Calculated properties

Ni2MnSi (P4/mmm) / r²SCAN / quadrupole coupling size (Mn): 34.3 MHz / highest NQR line (Mn): 10.3 MHz / field gradient Vzz (Si): 1.33 ×10²¹ V/m² / field gradient's asymmetry (Si): 0.51
CmTlPo2 (R-3m) / r²SCAN+rVV10 / electrons per atom (filled shells, Tl 6p): 1.1 / band centre from the valence band top (filled shells, Tl 6p): -3.99 eV / electrons per atom (filled shells, Po 6p): 4.4 / band centre from the valence band top (filled shells, Po 6p): -2.39 eV
Al4 La3 (Immm) / r²SCAN / states at the Fermi level per eV per atom of its element (La 5d): 0.91 / states at the Fermi level per eV per atom of its element (La 4f): 0.049 / states at the Fermi level per eV per atom of its element (Al 3p): 0.27
Au1 La2 Ni3 Si4 (P-4m2) / r²SCAN / permittivity at 633 nm (ε1): 1.4 / permittivity at 633 nm (ε2): 14